Simulation summary

Ni3Sn5Y2 in Cmc21 | r2SCAN | Y 4d contribution to N(E_F) in states per eV per Y atom: 0.43 | Ni 3d contribution to N(E_F) in states per eV per Ni atom: 0.39 | Sn 5s contribution to N(E_F) in states per eV per Sn atom: 0.076 | Sn 5p contribution to N(E_F) in states per eV per Sn atom: 0.22
AgLa8Zn2 in C2/m | r2SCAN | La 5d contribution to N(E_F) in states per eV per La atom: 0.92 | La 4f contribution to N(E_F) in states per eV per La atom: 0.098 | Ag 4d contribution to N(E_F) in states per eV per Ag atom: 0.057 | Zn 3d contribution to N(E_F) in states per eV per Zn atom: 0.017
Ag4Ga4Y3 in Immm | r2SCAN | Y 4d contribution to N(E_F) in states per eV per Y atom: 0.80 | Ag 4d contribution to N(E_F) in states per eV per Ag atom: 0.070 | Ga 4s contribution to N(E_F) in states per eV per Ga atom: 0.027 | Ga 4p contribution to N(E_F) in states per eV per Ga atom: 0.40
GaGeLaNi2 in P4/nmm | r2SCAN | La 5d contribution to N(E_F) in states per eV per La atom: 0.87 | La 4f contribution to N(E_F) in states per eV per La atom: 0.090 | Ni 3d contribution to N(E_F) in states per eV per Ni atom: 0.77 | Ga 4s contribution to N(E_F) in states per eV per Ga atom: 0.030 | Ga 4p contribution to N(E_F) in states per eV per Ga atom: 0.59 | Ge 4s contribution to N(E_F) in states per eV per Ge atom: 0.057
Re2SbO6 in C2/c | r2SCAN | Re 5d contribution to N(E_F) in states per eV per Re atom: 0.78 | Sb 5s contribution to N(E_F) in states per eV per Sb atom: 0.004 | Sb 5p contribution to N(E_F) in states per eV per Sb atom: 0.051 | O 2p contribution to N(E_F) in states per eV per O atom: 0.089
Pd4Au5Ga in C2/m | r2SCAN | Pd 4d contribution to N(E_F) in states per eV per Pd atom: 0.24 | Au 5d contribution to N(E_F) in states per eV per Au atom: 0.10 | Ga 4s contribution to N(E_F) in states per eV per Ga atom: 0.12 | Ga 4p contribution to N(E_F) in states per eV per Ga atom: 0.29
As3Cl2GeLa6 in C2/m | r2SCAN+rVV10 | La 5d contribution to N(E_F) in states per eV per La atom: 0.65 | La 4f contribution to N(E_F) in states per eV per La atom: 0.10 | Ge 4s contribution to N(E_F) in states per eV per Ge atom: 0.002 | Ge 4p contribution to N(E_F) in states per eV per Ge atom: 0.18 | As 4s contribution to N(E_F) in states per eV per As atom: 0.002 | As 4p contribution to N(E_F) in states per eV per As atom: 0.063
Sc5In2Bi2 in Cmce | r2SCAN+rVV10 | Sc 3d contribution to N(E_F) in states per eV per Sc atom: 0.85 | In 5s contribution to N(E_F) in states per eV per In atom: 0.009 | In 5p contribution to N(E_F) in states per eV per In atom: 0.13 | Bi 6s contribution to N(E_F) in states per eV per Bi atom: 0.003 | Bi 6p contribution to N(E_F) in states per eV per Bi atom: 0.025